First-principles data

Task: estimate the GGA-PBE result for AsNb in I41md, No. 109 ((001) biaxial strain, ε = -1.2%).
Answer: lowest optical phonon at the zone centre (negative if imaginary) 145.4 cm⁻¹

Q: What does GFN1-xTB (tight binding) give for a sheet of MoS2 (+3% uniaxial strain along a shortest lattice vector)?
A: The lowest optical phonon at the zone centre (negative if imaginary) is 232.2 cm⁻¹.

Task: estimate the GGA-PBEsol result for IMgS2Sc in I-4m2, No. 119 (constrained to the MgScSe2I lattice).
Answer: lowest optical phonon at the zone centre (negative if imaginary) 39.77 cm⁻¹

Q: What does GGA-PBE give for Li2O6TaV in R-3, No. 148 (constrained to the Li2TaAsO6 lattice)?
A: The lowest optical phonon at the zone centre (negative if imaginary) is -233.3 cm⁻¹.